DFT-r2SCAN gives ordered LaCu2As0.5P1.5 (No. 115) an electric field gradient Vzz at La of 0.93 ×10²¹ V/m², an asymmetry parameter η of the La EFG tensor of 0.17, a magnitude of CQ(La) of 4.65 MHz, a highest NQR transition frequency for La of 0.994 MHz, an electric field gradient Vzz at As of -14.4 ×10²¹ V/m² and an asymmetry parameter η of the As EFG tensor of 0.00.
DFT-r2SCAN gives V3PN (Cmcm) an electric field gradient Vzz at P of -1.15 ×10²¹ V/m², an asymmetry parameter η of the P EFG tensor of 0.71, an electric field gradient Vzz at N of -1.68 ×10²¹ V/m², an asymmetry parameter η of the N EFG tensor of 0.39, a magnitude of CQ(N) of 0.829 MHz and a highest NQR transition frequency for N of 0.703 MHz.
r²SCAN+rVV10 gives ordered CsK0.5Na0.5Se (No. 72) an electric field gradient Vzz at Se of 3.51 ×10²¹ V/m² and an asymmetry parameter η of the Se EFG tensor of 0.70.
r²SCAN+rVV10 predicts that Ba2Ga2As2P (No. 12) has an electric field gradient Vzz at P of 7.86 ×10²¹ V/m² and an asymmetry parameter η of the P EFG tensor of 0.19.